| compound | case | method | remark | net Mo growth per cycle (100 °C) [atoms/nm²] | net Si growth per cycle (100 °C) [atoms/nm²] |
|---|---|---|---|---|---|
| thermal ALD of MoSi2 on Mo/Si-terminated tetragonal MoSi2(110) from MoH2Cp2, then SiHCl3, then H2 | doses: 10 Pa for 2 s then 100 Pa for 10 s then 100 Pa for 10 s, with 5 s purges | a mean-field microkinetic model on r²SCAN+rVV10//rev-vdW-DF2 (worse than guessing on published processes) | this model missed its lab check; the precursor already loosens a ligand as it lands; the model has no sink for the precursor's carbon, so any that stays limits growth; some by-products' volatility is assumed; no growth of MoSi2; that may be false, as this functional puts deposition too far uphill | 0.00 | 0.00 |